Calculated properties

HSE06 on r²SCAN+rVV10 geometries gives Pca2₁ ZrO₂ with 6.25% Gd on cation sites, compensated by vacancies on 1.56% of O sites (biaxially strained (0%) (111) film, single Zr₃₀Gd₂O₆₃ SQS, coherent polarization reversal, O-crossing path through Pbcm (cation planes traversed)) (remark: not checked against measurements) a switching barrier of 179.0 meV per formula unit.

PBE0-D3(BJ)//ωB97X-D3(BJ) gives the gas-phase dissociation SnCp2 → SnCp + Cp (remark: not checked against measurements) a bond dissociation energy at 0 K of 2.70 eV.

r2SCAN meta-GGA predicts that O interstitial in a TaN(001)/amorphous HfO₂/TaN(001) stack with 4.8 additional O per nm² (3.2 angstrom beneath interface no. 1 within the electrode, 8.0×10¹³ per square centimetre) (remark: one site in one model; includes a wider rearrangement of the stack; not checked against measurements) has a formation energy at the electrode's Fermi level (against O2 molecules) of -2.19 eV.

transition-state theory on HSE06-D3(BJ)//r²SCAN+rVV10 predicts that HfCl4 adsorbed on a full inhibitor layer of HCOOH (bound by HCOOH + NH2* → CHO2* + NH3; 4.3 per nm²) on amorphous Si₃N₄ surface with 4.3 NH₂ nm⁻² and 4.3 NH nm⁻² (1.16 nm² supercell, gas pressure 10 Pa) (remark: not checked against measurements; one patch of a glass that a learned potential made; the slab has a lower form; with estimated vibrations) has a log10 of the equilibrium fractional coverage by the intact molecule, ignoring reactions (250 °C) of 0.0.